DFT results

crystal, symmetry, system, functional, remark, result, measured
orthorhombic ZrNb2C2, "Immm, no. 71", -, HISS+SOC, -, volume 13.8 Å³/atom, -
CaAuCu, Imm2, -, LDA (VWN), -, "near-Fermi-level density of states (DOS, window half-width ≈ 0.2 eV) 0.366 states/eV per atom", -
ZrSn3O8, Immm, -, r2SCAN meta-GGA, -, volume 12.4 Å³/atom, -
RbNiAsF6, P3, on the lattice of RbNiSbF6, DFT (PBEsol), -, lowest zone-center optical phonon frequency (negative if imaginary) 72.24 1/cm, -
cubic HgZn3Se4, "P-43m, no. 215", -, HSE06 hybrid DFT, without LO-TO splitting, top zone-centre optical mode 204 1/cm, -
trigonal GaAl5PAs5, "P3m1, no. 156", ε_biax = +1.2% in the (0001) plane, DFT (PBEsol), -, lowest zone-center optical phonon frequency (negative if imaginary) 41.86 1/cm, -
tetragonal BeCu2I4, "I-42m, no. 121", -, r2SCAN meta-GGA, without LO-TO splitting, top zone-centre optical mode 414 1/cm, -
trigonal Ca2MnO3, "P-3m1, no. 164", -, DFT (PBEsol), -, lowest zone-center optical phonon frequency (negative if imaginary) 83.07 1/cm, -
cubic VIrSb, "F-43m, no. 216", P = 2.5 GPa, HSE06 hybrid DFT, -, volume 18.3 Å³/atom, -
fluorite cadmium(II) fluoride, "Fm-3m, no. 225", -, RPA@r2SCAN, -, E_form -2.37 eV/atom, "formation enthalpy = -700.4 kJ/mol (298 K, fluorine bomb calorimetry)"
tetragonal AuAg3, "I4/mmm, no. 139", ε_biax = -2% in the (001) plane, r2SCAN meta-GGA, -, lowest zone-center optical phonon frequency (negative if imaginary) 87.95 1/cm, -
B2 PdCu, "Pm-3m, no. 221", "biaxially strained by -1.5% in the (111) plane, cell otherwise fixed", DFT (PBEsol), -, lowest zone-center optical phonon frequency (negative if imaginary) 227.9 1/cm, -
Ni2CuAl, I-4m2, -, PET-OMat-S (machine-learned potential), -, K0 164 GPa, -
orthorhombic CuAsTe, "Pmn2_1, no. 31", -, r2SCAN+rVV10, doubtful: it includes the strain energy of another functional's geometry, E_form 0.05 eV/atom, -
rhombohedral K3TaSeTe3, "R3m, no. 160", -, AM05, -, computed min. direct gap 1.376 eV, -
rhombohedral Mo3N2, "R-3c, no. 167", -, HSE06 hybrid DFT, -, E_form -0.26 eV/atom, -
monoclinic NaInSe2, "C2, no. 5", keeping the NaInS2 lattice, DFT (PBEsol), -, computed min. direct gap 1.240 eV, -
monoclinic Na2AcYTe2S2, "P2/m, no. 10", -, DFT (PBEsol), -, Debye temperature from elastic constants 220.2 K, -
monoclinic TeSe2, "C2/m, no. 12", ε_biax = -3% in the (100) plane, rev-vdW-DF2, doubtful: the result may have an error that comes from the set-up or the analysis, strain perpendicular to the (100) plane 2.124 %, -
orthorhombic Ga2AlP2As, "Imm2, no. 44", -, PET-OMat-S (machine-learned potential), -, Debye temperature from elastic constants 404.9 K, -
tetragonal CaScSb, "P4/nmm, no. 129", -, HSE06 hybrid DFT, -, computed band gap 0.00 eV, -
tetragonal Co5Al4Si, "P4/mmm, no. 123", -, DFT-LDA, -, "near-Fermi-level density of states (DOS, window half-width ≈ 0.2 eV) 0.587 states/eV per atom; spin polarisation of the electronic states near the Fermi level 15.43 %; largest single-site spin moment (m_max) 0.407 μ_B", -
hexagonal Ti3Ir2NiZn3, "P-62m, no. 189", -, DFT (PBEsol), -, E_form -0.53 eV/atom, -
Pt5Ag, Cmmm, on the lattice of Pt5Cu, DFT (PBEsol), -, "near-Fermi-level density of states (DOS, window half-width ≈ 0.2 eV) 1.064 states/eV per atom", -